DFT results

[LDA] BaFe2PAs (I4mm), (100) surface, 7.7 Å film (remark: doubtful): work function = 4.03 eV
[PBEsol] Zr₃NbC₄ (R-3m), neutral C vacancy defect (next to 3 Nb and 3 Zr), 32-atom cell, from the pure elements: formation energy = 0.97 eV
[LDA] AlBN₂ (Amm2): volume = 10.1 Å³/atom
[r2SCAN] VWN₂ (Imm2), (100) surface, 8.4 Å film: work function = 4.58 eV
[RPBE] CuCoAl₂ (P4/mmm), (110) surface, 8.0 Å film: work function = 4.59 eV
[PBE] MgCd₃S₄ (P-43m), Br-on-S substitution, 1 in 16: theoretical widest gap near the Fermi level = 1.488 eV, theoretical gap between filled and empty levels = 0.000 eV
[rev-vdW-DF2] NbWTe₄ (P-6m2), neutral Nb self-interstitial, 24-atom cell: largest shift of a host atom = 1.959 Å
[PET-MAD-S 1.6 (machine-learned potential)] MgCdZn₂S₄ (P3m1): volume = 21.8 Å³/atom
[PBEsol] Ti2NbN3 (I4/mmm), (001) surface, 6.4 Å film: density of states within about 0.2 eV of the Fermi level = 0.349 states/eV per atom
[PBEsol] lithium gallium diselenide (LiGaSe₂) (R3m), (11-20) surface, 16.2 Å film: ionization potential = 5.49 eV
[PW91] TiCrH (Amm2), (110) surface, 8.7 Å film (remark: doubtful: it includes the strain energy of another functional's geometry): surface energy = 2.25 J/m2
[PBE+D3(BJ)] SbTaSe4 (Cm): lattice constant a = 12.53 Å, lattice constant b = 3.558 Å, lattice constant c = 6.619 Å, density = 7.084 g/cm³, mean distance to the nearest neighbour = 2.614 Å, β of the conventional cell = 100.7 °